Calculated properties

## BaMg5Ge3 in Pnma
r²SCAN results
energy of formation: -0.45 eV per atom

## Mn4Ni7Si6 in Im-3m
r²SCAN results
energy of formation: -0.46 eV per atom

## SrLaPrCo2ThO8 in Pma2
HSE results
remark: 4f moments left out
largest atomic moment: 2.51 μB
magnetisation: 0.00 T
lead of parallel spins over the best other order: -51 meV per magnetic atom

## RhIrP in P4/nmm, (113) surface
r²SCAN results
work function: 4.97 eV

## Zn$_{7}$Ga$_{2}$ (2-1-11) in #162
r²SCAN results
surface energy: 0.51 J/m²

## Y$_{2}$Pd$_{6}$B (110) in #225
r²SCAN results
surface energy: 1.56 J/m²

## Cd$_{2}$Sn$_{2}$SbAs$_{3}$ (010) in #5
r2SCAN+rVV10 results
surface energy: 0.68 J/m²

## MgInAsTe in #29, neutral tellurium vacancy, Te-rich growth conditions
r2SCAN+rVV10 results
defect formation energy: 3.38 eV

## BeAl$_{2}$C$_{2}$ in #122
GGA-PBEsol results
bulk modulus: 173 GPa

## tetragonal MoO$_{2}$
r2SCAN+U results
density: 6.13 g/cm³
energy above competing phases: -93 meV/atom
states at Fermi level: 0.10 per eV per atom
expt.: MoO2 (P21/c): density 6.47 g/cm³ (given as specific gravity)

## GaB$_{4}$As$_{5}$ (001) in #5
r2SCAN+rVV10 results
ionization potential: 4.81 eV

## Zr$_{3}$TiSn$_{4}$O$_{12}$ in #1, nitrogen replacing oxygen
the study of a defect (r2SCAN+rVV10, against HSE06's band edges, with one trapped carrier's self-interaction removed) results
defect's formation energy in mid-gap, under the growth that favours it: 1.53 eV

## MoRu$_{7}$ (0001) in #187
RPA, on RPBE's structures results
adsorption energy of H in the RPA: -0.72 eV
adsorption energy of CO in the RPA: -1.62 eV
adsorption energy of H less that of CO in the RPA: 0.91 eV

## Ba$_{2}$RhGa in #160
r2SCAN+rVV10 results
energy of formation: -0.46 eV per atom

## chalcopyrite CuInS$_{2}$
HSE results
computed band gap: 1.20 eV
expt.: band gap 1.5 eV (tetragonal, direct)

## Sc$_{8}$Hf$_{2}$N$_{9}$ in #166, dilute-limit O incorporation
r²SCAN results
heat of solution of O on N's site: -7.58 eV
heat of solution of O on N's site at saturation: -0.57 eV
change of volume by one atom of O on N's site: -1.5 Å³

## BiZn$_{7}$O$_{3}$F$_{13}$ in #4
r2SCAN+rVV10 results
volume: 11.7 Å³ per atom

## Ca2HfTiO6 in R3
r²SCAN results
volume: 12.1 Å³ per atom

## AgZnGaS$_{3}$ (110) in #20
r²SCAN results
ionization potential: 5.70 eV

## Ga$_{2}$Nb$_{5}$O$_{10}$ in #38
r²SCAN results
shear modulus: 43 GPa
Young's modulus: 110 GPa

## PdRhSe$_{2}$S$_{2}$ in #29
r²SCAN results
bulk modulus: 51 GPa

## CaY3ZnInSe8 in Pmn21, (111) surface
r2SCAN+rVV10 results
surface energy: 0.64 J/m²

## Ca$_{3}$PbCdS$_{5}$ in #8
r2SCAN, without spin-orbit coupling, at 300 K results
density-of-states mass of the electrons: 2.44 mₑ
density-of-states mass of the holes: 2.23 mₑ

## In$_{7}$GaO$_{12}$ in #15
r²SCAN results
elongation of the equilibrium shape: 1.02
flatness of the equilibrium shape: 1.02
share of the equilibrium shape on its main form of face: 52 %
mean surface energy of the equilibrium shape: 0.99 J/m²
formation energy of a 5 nm particle: -1.751 eV per atom
sphericity of the equilibrium shape: 0.85

## CaMg$_{3}$(TeO$_{3}$)$_{4}$ in #2
r²SCAN results
bulk modulus: 86 GPa

## ZnInO(BO3) in Pnma
HSE results
computed least direct gap: 3.81 eV

## Co$_{15}$Ge$_{2}$Si$_{3}$ in #71
r²SCAN results
volume: 10.9 Å³ per atom

## rock-salt ZnO in Fm-3m, Li on Zn's site
derived from HSE06, and from the study of a defect (r2SCAN, against HSE06's band edges, with one trapped carrier's self-interaction removed) results
distance of the dopant's acceptor level from the nearer band edge: 0.16 eV

## Mg3SbN in Pm-3m
r2SCAN+rVV10 results
volume: 16.2 Å³ per atom

## Cs3Ga6Ge7As4 in F-43m
r2SCAN+rVV10 results
bulk modulus: 54 GPa

## Li$_{3}$Cu(SO$_{4}$)$_{2}$·2H$_{2}$O in #1, gap: HSE06
the Bethe-Salpeter equation (on r2SCAN's bands) results
binding energy of the lowest singlet exciton by the Bethe-Salpeter equation: 2.021 eV
height of the first bright exciton above the lowest singlet: 1403 meV
separation of the lowest singlet from the first that isn't dark: 0.000 meV
height of the lowest singlet exciton above the lowest triplet: 682.7 meV

## MgCN$_{2}$ in #166
a calculation of effective masses (r2SCAN on HSE06's structure, without spin-orbit coupling) results
density-of-states mass of the electrons: 2.23 mₑ
density-of-states mass of the holes: 3.29 mₑ
mean hole mass: 1.59 mₑ
electrons' least distance to the next band, among the states near their edge: 3.02 eV
electron mass in the lightest direction: 0.76 mₑ
electron mass in the heaviest direction: 1.08 mₑ